Simulation summary

[r²SCAN+SOC] K₂Ru(SO₄)₂·6H₂O (P2₁/c): r2SCAN gap with SOC = 2.64 eV
[r²SCAN+SOC] cesium lanthanum actinium sulfide Cs₃La₂AcS₆ (C2/m): r2SCAN gap with SOC = 2.84 eV
[r²SCAN+SOC] Na2TlRhCl6 (R3): r2SCAN gap with SOC = 1.80 eV
[r²SCAN+SOC] Ba₂SiPo₂S₂ (P2₁/m): r2SCAN gap with SOC = 0.80 eV
[r²SCAN+SOC] cesium calcium mercury selenide Cs₂CaHg₂Se₄ (C2/m): r2SCAN gap with SOC = 1.36 eV
[r²SCAN+SOC] MgS (R3m): r2SCAN gap with SOC = 4.12 eV
[r²SCAN+SOC] MoSe3SBr (P-1): r2SCAN gap with SOC = 1.38 eV
[r²SCAN+SOC] rubidium silver chloride Rb₃Ag₂Cl₅ (Immm): r2SCAN gap with SOC = 2.68 eV
[r²SCAN+SOC] Ga6SnTe10 (C2): r2SCAN gap with SOC = 0.79 eV
[r²SCAN+SOC] YCuSe2 (P2/m): r2SCAN gap with SOC = 0.98 eV
[r²SCAN+SOC] CsBr₂F (P4/mmm): r2SCAN gap with SOC = 2.03 eV
[r²SCAN+SOC] CaIn2S4 (Cccm): r2SCAN gap with SOC = 2.61 eV; vs expt.: CaIn2S4 (Fd-3m): optical gap 2.03 eV (powder, direct, hydrothermal microspheres, UV-Vis DRS Tauc plot)
[r²SCAN+SOC] rubidium indium sulfide RbIn₅S₈ (C2/m): r2SCAN gap with SOC = 1.93 eV
[r²SCAN+SOC] Ba3MoN4 (Pbca): r2SCAN gap with SOC = 2.14 eV
[r²SCAN+SOC] NbNiIn (F-43m): r2SCAN gap with SOC = 0.15 eV
[r²SCAN+SOC] Ba2BiScO6 (Fm-3m): r2SCAN gap with SOC = 2.41 eV